Calculated properties

* low-cristobalite SiO<sub>2</sub>(101) (single-silanol coverage: 4.9 nm⁻²), band of the C-C stretch of CH3 bonded to C (the lower in wavenumber of 2 such; one mode per cell) at the reacting site after the step O-HfCl3* + iPrOH → O-HfCl2(OiPr)* + HCl (earlier: HfCl4 binds at O-H and loses Cl as HCl), 1.6 nm² cell: DFT-PBEsol (remark: not checked against measurements; another conformer than in r2SCAN+rVV10; the product may have lower forms; rough, from few k-points) IR intensity per cell summed over both in-plane directions 5.0 km/mol